Simulation summary

ordered Ge₀.₅Si₀.₅O₂ [Cmmm], biaxially strained by -3% in the (001) plane, cell otherwise fixed by HSEsol => computed electronic band gap 6.06 eV